(010)-oriented Ca2MgSbBi surface (space group Cmc21), 8.7 Å thick film by optB88-vdW → electron affinity 2.6 eV
(110)-oriented IrFe2 surface (space group C2/m), 10.5 Å thick film by DFT-r2SCAN → mean distance to the nearest neighbour 2.488 Å, distance between the film's outermost nuclei 9.950 Å, shortest distance between two atoms 2.404 Å
ordered PbSe0.375Te0.625 (space group Pmm2) by DFT-HSE06 → theoretical widest gap near the Fermi level 0.794 eV, theoretical gap between filled and empty levels 0.794 eV
CoIrMn6 (space group P-6m2), Zn on the Co site, 1 of 6 replaced by DFT-r2SCAN → lattice constant a 5.049 Å, lattice constant c 3.966 Å, mean distance from the doped site to its 12 nearest neighbours 2.556 Å, change in volume per atom 0.604 %
Pb2Sn2S3Se (space group R-3m) by DFT-HSE06 → theoretical smallest direct gap 0.230 eV
TiIrGe (space group P-6m2), (11-20) surface, 8.5 Å film by r2SCAN+SOC → work function 4.6 eV
TlGeF2Br (space group P21/m), isolated sheet, 2L by rVV10 → mean distance to the nearest neighbour 2.246 Å, height between the outermost atoms 12.61 Å, mean spacing of the layers 7.167 Å
BaMg3La2 (space group P4/mmm), (110) surface, 11.3 Å film by DFT-r2SCAN → mean distance to the nearest neighbour 3.399 Å, distance between the film's outermost nuclei 9.510 Å, shortest distance between two atoms 3.280 Å
ilmenite-type zinc metatitanate, Sb on the Zn site, 1 of 8 replaced by DFT-HSE06 → theoretical widest gap near the Fermi level 2.294 eV, theoretical gap between filled and empty levels 0.000 eV, net spin moment of the cell 1 μB, largest spin moment on one atom 0.129 μB; vs lab value: undoped ZnTiO3 (R-3): band gap = 3.1 eV
Ag2CdI4 (silver tetraiodocadmate) (space group I-42m), (101) surface plane, 22.7 Å thick film by DFT-r2SCAN → electron affinity 3.9 eV
(110)-oriented In2CuAu6 surface (space group P42/mnm), 12.5 Å thick film by PET-OMat-S (machine-learned potential) → surface energy 0.7 J/m2
SnAgNi2 (space group Ama2) by DFT-PBEsol (remark: without LO-TO splitting) → top optical phonon 230 cm-1
Ni2YSb2, (100) thin film, approximately 9 Å thick, indexed in the ordered unit cell, with Pd on the outermost Ni sites by DFT-HSE06 → density of states within about 0.2 eV of the Fermi level 0.421 states/eV per atom
Co2Ag2Cu, (001) film, about 11 Å thick (on the ordered crystal's own axes), with Ru for the outermost Ag by DFT-HSE06 → theoretical band gap 0.0 eV
Ba3Si2As4 (space group C2/c), (001) surface, 12.9 Å film by DFT-PBEsol → ionization energy 3.8 eV
HgTeSe2 (space group C2/m), neutral missing Te atom, 36-site supercell, all Δμ = 0 relative to the elemental phases by PET-OMat-S+D3(BJ) (machine-learned potential) → defect formation energy 0.8 eV
Sn8Ge7Si (space group P1), Al substituting for Sn (site 3 of 8), 1 in 16 by DFT-r2SCAN → density of states within about 0.4 eV of the Fermi level 0.124 states/eV per atom
Ga2Co3Mn (space group P-3m1), neutral missing Co atom (next to 5 Ga and 3 Mn), supercell of 36 atoms by PBEsol+DMFT → largest lasting moment of a d shell in the paramagnet 3.423 μB, largest instantaneous moment of a d shell 3.610 μB
Al5InSb6 (space group Pm), neutral Al self-interstitial, 24-site supercell, all Δμ = 0 relative to the elemental phases by PET-OMat-S (machine-learned potential) → defect formation energy 1.9 eV
GaMgNO (space group Pca21) by DFT-PBEsol → volume 12 Å³/atom
Zn2HgSSe2 (space group Cm), Sb on the Se site (next to 2 Hg and 2 Zn), 1 of 12 replaced by DFT-r2SCAN (remark: doubtful) → net spin moment of the cell 0.333 μB, largest spin moment on one atom 0.074 μB
chromium aluminium carbide MAX phase, Re on the Al site, 1 of 8 replaced by DFT-PBEsol (remark: doubtful: the cells may be in different spin or electronic states, so their differences needn't come from the stated change) → substitution energy 1.3 eV
(10-10)-oriented AlIrTh surface (space group P-62m), 18.5 Å thick film by DFT-r2SCAN → mean distance to the nearest neighbour 2.761 Å, distance between the film's outermost nuclei 17.34 Å, shortest distance between two atoms 2.575 Å
Fe15GaAl4 (space group P4/mmm) by BEEF-vdW → density of states within about 0.4 eV of the Fermi level 0.628 states/eV per atom, spin polarisation near the Fermi level -40.33 %, largest spin moment on one atom 2.369 μB